Computed values

* unsupported MgO(100) film (NaCl structure, Fm-3m, 7 cation layers), pristine surface, (3×3) cell: PBEsol on r2SCAN+rVV10 geometries (remark: not checked against measurements) surface energy γ (mean of both faces) 1.00 J m-2, energy relative to the bulk rock salt (Fm-3m) phase 155.9 meV per cation, magnitude of the vacuum-level step across the film 0.00 eV
* m-HfO2 (-111) slab in vacuum (P21/c, 5 cation layers), each surface carrying 4 added H2O per 44 Å²: r2SCAN+rVV10 (remark: this method missed its lab check) surface energy γ (mean of both faces, relative to the crystal and free H2O at 0 K) -0.40 J m-2, adsorption energy per H2O relative to the bare film (negative if favorable) -1.291 eV
* Pca2_1 Hf0.5Zr0.5O2 (110) slab in vacuum (8 cation layers), polar axis c, Hf and Zr in alternate planes, with 1 × (3 O replaced by 2 N) on each face per 37 Å² cell: HSE06 on r2SCAN+rVV10 geometries (remark: not checked against measurements) surface energy γ (mean of both faces, relative to the crystal and free NH3 and H2O at 0 K) 3.36 J m-2, excess energy over the bulk monoclinic (P21/c) polymorph and free NH3 and H2O molecules at 0 K 1031.0 meV per cation, parent-crystal ΔE vs. bulk monoclinic (P21/c) 67.1 meV per cation, ΔE_rxn for the bare film reacting with NH3 to release H2O, per 3 O exchanged for 2 N (negative = exothermic) 4.059 eV, magnitude of the vacuum-level step across the film 0.37 eV, ionization energy shift with respect to the bare film (referenced to the bulk band edge, average of both faces) -0.36 eV
* Pca2_1 ZrO2 (111) slab in vacuum (2 cation layers), P along c, 1 F⁻ adsorbed on the P+ surface and 1 F substituting for O on the P− surface per 46 Å²: one-shot HSE06 on r2SCAN+rVV10 orbitals and geometries (remark: not checked against measurements) surface energy γ (mean of both faces, relative to the crystal and free HF and H2O at 0 K) 0.69 J m-2, excess energy over the bulk monoclinic (P21/c) polymorph and free HF and H2O molecules at 0 K 556.1 meV per cation, parent-crystal ΔE vs. bulk monoclinic (P21/c) 62.4 meV per cation, surface charge-pair formation energy E_f with respect to the clean film (per pair, HF in, H2O out, favorable if negative) -2.515 eV, ionization energy shift with respect to the bare film (referenced to the bulk band edge, average of both faces) 0.24 eV
* a free-standing (01-11) film of 3 cation layers cut from hexagonal (P-3m1) La2O3, indexed on a 3.9 × 3.9 × 6.1 Å cell, bare: r2SCAN+rVV10 (remark: not checked against measurements) surface energy γ (mean of both faces) 0.94 J m-2, energy relative to the bulk hexagonal (P-3m1) phase 536.7 meV per cation, magnitude of the vacuum-level step across the film 0.00 eV
* a free-standing (100) film of 2 cation layers cut from body-centred tetragonal (P42/mnm) GaN, indexed on a 5.5 × 5.5 × 3.2 Å cell, bare: PBEsol on r2SCAN+rVV10 geometries (remark: not checked against measurements) surface energy γ (mean of both faces) 1.07 J m-2, ΔE vs. bulk WZ (P63mc) 698.4 meV per cation, energy of the crystal that it was cut from relative to the bulk wurtzite (P63mc) phase 114.1 meV per cation, magnitude of the vacuum-level step across the film 0.00 eV
* freestanding (010)-oriented brookite (Pbca) TiO2 film 6 cation layers thick, Miller indices referred to a 9.2 × 5.4 × 5.1 Å cell, clean surface: LDA on r2SCAN+rVV10 geometries (remark: not checked against measurements) surface energy γ (mean of both faces) 1.19 J m-2, magnitude of the vacuum-level step across the film 0.00 eV
* substrate-free film with 7 layers of cations cut parallel to (010) from a theta-phase Al2O3 crystal (C2/m), Miller indices referred to a 11.8 × 2.9 × 5.6 Å cell, clean surface: one-shot HSE06 on r2SCAN+rVV10 orbitals and geometries (remark: not checked against measurements; it may have no barrier to the lower form; only metastable) surface energy γ (mean of both faces) 1.96 J m-2, energy relative to the bulk α (corundum, R-3c) phase 605.6 meV per cation
* orthorhombic TiSi2 (titanium disilicide) in Fddd, (111) face, outer planes as cut: Si/Ti/Ti/Si at depths of 0.0/0.3/1.3/1.6 Å, axes: 4.8 × 8.3 × 8.5 Å: r2SCAN+rVV10//rev-vdW-DF2 (remark: not checked against measurements) surface energy γ (at mid-range chemical potentials) 2.37 J m-2
* NiSi2, (223) surface, fluorite structure, unreconstructed, terrace ending in a whole Si-Ni-Si layer, vicinal to (111), second lowest-energy edge termination in PBEsol at midway chemical potentials, whose least coordinated atom is Si with 5 neighbours, with 1 more Si atom per period than the crystal and its terraces would have: LDA on rescaled PBEsol geometries (remark: not checked against measurements) surface energy γ (chemical potentials midway between the pure elements' limits) 1.52 J m-2
* orthorhombic PtSi (platinum monosilicide) in Pnma, (101) face, outer planes as cut: Si/Si/Si/Si at depths of 0.0/0.7/1.5/2.2 Å, axes: 5.7 × 3.6 × 6.0 Å: r2SCAN+rVV10//rev-vdW-DF2 (remark: not checked against measurements) surface energy γ (at mid-range chemical potentials) 2.40 J m-2
* cubic Al (aluminium) in Fm-3m, (701) face, stepped surface with (100) terraces, unreconstructed: r2SCAN+rVV10 on rescaled PBEsol geometries (remark: not checked against measurements) surface energy γ 1.32 J m-2; vs expt.: Al (Fm-3m): mean surface energy = 1.1 J/m² (300 K, approximate)
* hexagonal Ru (elemental ruthenium) in P63/mmc, (20-21) face, miscut from (10-11), no reconstruction, short first interlayer spacing on the terrace, lowest-energy step-edge termination (PBEsol), minimum coordination number 8 at Ru: LDA on rescaled PBEsol geometries (remark: not checked against measurements) surface energy γ 3.64 J m-2
* isolated slab of 8 cation layers cleaved from bulk Fm-3m fluorite CeO2 parallel to (110), each surface carrying 2 added H2O per 42 Å²: r2SCAN on r2SCAN+rVV10 geometries (remark: the same calculation in r2SCAN+rVV10 missed its lab check) surface energy γ (mean of both faces, relative to the crystal and free H2O at 0 K) 0.40 J m-2, adsorption energy per H2O relative to the bare film (negative if favorable) -1.061 eV
* hexagonal Al5W in P6322, (10-10) face, outer planes as cut: Al3W/Al3W/Al4/AlW at depths of 0.0/1.4/2.8/4.2 Å: RPBE//rev-vdW-DF2 (remark: not checked against measurements) surface energy γ (at mid-range chemical potentials) 1.83 J m-2
* orthorhombic Rh2Si in Pnma, (111) face, outer planes as cut: Si/Rh/Rh/Si at depths of 0.0/0.1/0.3/0.4 Å, axes: 5.5 × 3.9 × 7.4 Å: r2SCAN+rVV10//rev-vdW-DF2 (remark: not checked against measurements) surface energy γ (at mid-range chemical potentials) 2.73 J m-2